Simulation summary

A surface Ru atom (bonded to 2 H and 9 Ru; 0.1 Å above the adsorbate-free surface's top heavy atom) beside intact adsorbed H2 on bare Ru(0001) slab (θ = 0.99 nm⁻²) was studied in PBEsol ΔSCF on r²SCAN+rVV10 geometries (remark: partly dissociated, with a bond stretched by over 18%; at best metastable, as a reacted form is lower), where its Ru 3d5/2 binding energy (referenced to the Fermi level, calibrated to one measured line) equals 279.78 eV and its Ru 3d5/2 BE shift from the substrate signal equals -0.21 eV.

A surface Ru atom (bonded to H, 6 Al and 4 Ru; level with the adsorbate-free surface's top heavy atom; one of 2 alike) beside reacted SiH3Cl (split into SiH (on Ru), 2 × H (on Ru) and Cl (on Al and Ru)) on pristine RuAl(110) (θ = 1.00 nm⁻²) was studied in PBEsol ΔSCF on r²SCAN+rVV10 geometries (remark: its lab check passed, but had no case like this; its calibration, in a metal, may not carry over; other products may be lower), where its Ru 3d5/2 binding energy (referenced to the Fermi level, calibrated to one measured line) equals 278.62 eV.